When Mg2Zr2Li (I4/mmm) is calculated with HSE12 (remark: doubtful: it relaxed to a cell whose proportions differ from the given one's by over 8%), the computed bandgap is 0.00 eV.
We ran r2SCAN on Sc2Se3 (Pnma) (+4.5% biaxial strain in the (001) plane) and found that its E(ε) − E(0) is 32.74 meV/atom and its average in-plane stress (tensile positive) is 4.941 GPa.
When ordered Cd0.75Zn0.25S (P-4m2) is calculated with Stillinger-Weber (force field), the atomic volume is 23.4 Å3/atom.
We ran HSE06 on antifluorite Li2Te (-1.5% biaxial strain in the (001) plane, other dimensions held) and found that its computed direct band gap is 4.160 eV, its E(ε) − E(0) is 2.159 meV/atom and its average in-plane stress (tensile positive) is -1.047 GPa.